DFT results

Q: What does r2SCAN give for AgPdSrAs<sub>2</sub> (space group P4/nmm)?
A: The energy of formation is -0.7 eV per atom.

Task: estimate the PBEsol result for ordered Mg<sub>0.75</sub>Zn<sub>0.25</sub>SiN<sub>2</sub> (space group C2) (remark: doubtful: it relaxed to a cell whose proportions differ from the given one's by over 8%).
Answer: energy of formation -1.2 eV per atom

Q: What does r2SCAN give for IrSr<sub>2</sub>O<sub>3</sub> (space group Immm)?
A: The energy of formation is -2.2 eV per atom.

Task: estimate the LDA result for Al<sub>3</sub>Ga<sub>2</sub>InSb<sub>2</sub>P<sub>4</sub> (space group P1) (remark: doubtful: it includes the strain energy of another functional's geometry).
Answer: energy of formation -0.3 eV per atom

Task: estimate the optB88-vdW result for CaY3Bi4 (space group P2/c) (remark: doubtful: it includes the strain energy of another functional's geometry).
Answer: energy of formation -0.9 eV per atom

Task: estimate the PET-OMAD-S (machine-learned potential) result for LaPSe (space group Pnma).
Answer: energy of formation -1.4 eV per atom

Task: estimate the PBEsol result for In2S3 (space group P21/m).
Answer: energy of formation -0.6 eV per atom
In the lab, In2S3 (I41/amd) shows a formation enthalpy of -356 kJ/mol.

Task: estimate the PET-OMat-S (machine-learned potential) result for FePdPt3 (space group P-1).
Answer: energy of formation -0.2 eV per atom

Q: What does r2SCAN give for LaO<sub>3</sub> (space group Cmcm)?
A: The energy of formation is -2.3 eV per atom.

Q: What does HSE06 give for ordered ZnSiP<sub>0.5</sub>Sb<sub>1.5</sub> (space group C2)?
A: The energy of formation is -0.1 eV per atom.

Q: What does N12 give for Zn<sub>4</sub>Cu<sub>4</sub>Hf (space group I4/mmm) (remark: doubtful: it includes the strain energy of another functional's geometry)?
A: The energy of formation is -0.1 eV per atom.

Task: estimate the LDA result for AlRh<sub>2</sub>Ti (space group I4/mmm) (remark: doubtful: it includes the strain energy of another functional's geometry).
Answer: energy of formation -1.0 eV per atom